First-principles data

RhSi on InGaP2(001); r2SCAN meta-GGA; interface energy: 1.17 J m-2
Au(110) on RuAl(110), coincidence cell 2; r²SCAN+rVV10; work of separation W$_{sep}$: 3.30 J m-2; shortest interfacial contact distance: 2.59 Å; work function of Au minus that of RuAl: 0.121 eV
RbF(100) on Ba$_{2}$PdF$_{6}$(100); r²SCAN+rVV10; work of separation W$_{sep}$: 0.463 J m-2; shortest interfacial contact distance: 2.62 Å; interface dipole: -1.41 eV
MgAl$_{2}$O$_{4}$(110) on AlGaAs$_{2}$(100) [zincblende (110)], coincidence cell 2; r²SCAN+rVV10; work of separation W$_{sep}$: 1.60 J m-2; shortest interfacial contact distance: 1.80 Å; interface dipole: -1.51 eV
RbC$_{9}$ in C2/m, monoclinic; r2SCAN meta-GGA; bulk modulus B$_{0}$: 103 GPa
cubic ZnS(110)/RbDyO$_{2}$(10$\bar{1}$4); r²SCAN+rVV10 with HSE06 band edges (remark: 4f levels left out); VBM of ZnS relative to RbDyO$_{2}$: 0.624 eV; CBM of ZnS relative to RbDyO$_{2}$: -1.01 eV
ZnWO$_{4}$(110)/trigonal GeO$_{2}$(10$\bar{1}$1); r²SCAN+rVV10 with HSE06 band edges; VBM of ZnWO$_{4}$ relative to GeO$_{2}$: 1.06 eV; CBM of ZnWO$_{4}$ relative to GeO$_{2}$: -0.0242 eV
Hf$_{3}$Ta$_{5}$C$_{4}$ in Pmc2$_{1}$, orthorhombic; r2SCAN meta-GGA; volume: 14.6 Å3/atom
MgB$_{2}$(10$\bar{1}$1)/cubic ZnS(110) stack; r²SCAN+rVV10 with HSE06 band edges (remark: this method failed a lab check: a barrier's change between two metals on one substrate); barrier height Φ$_{Bn}$: 1.35 eV; barrier height Φ$_{Bp}$: 2.05 eV
Pd on SiGe(001); r2SCAN meta-GGA; interface energy: -3.49 J m-2
YNi$_{2}$Si$_{2}$ in P4/nmm, tetragonal; r2SCAN meta-GGA; bulk modulus B$_{0}$: 150 GPa
amorphous Al0.8Hf0.2O0.97N0.42 on 4H-SiC; dielectric-dependent PBE0 (remark: a learned potential made the glass); calculated band gap of the dielectric: 5.13 eV